Simulation summary

Q: What does PBEsol give for Ba4Sr4SiGe3 (space group P-43m, #215)?
A: The E_mix (ref. BaSrSi and BaSrGe, both F-43m) is 0.063 meV atom⁻¹.

Q: What does r2SCAN give for Ba2Sr2SiGe (space group P-4m2, #115)?
A: The E_mix (ref. BaSrSi and BaSrGe, both F-43m) is -0.017 meV atom⁻¹.

Task: estimate the PBEsol+D3(BJ) result for Ba4Sr4Si3Ge (space group P-43m, #215) (remark: doubtful: it includes the strain energy of another functional's geometry).
Answer: E_mix (ref. BaSrSi and BaSrGe, both F-43m) -0.279 meV atom⁻¹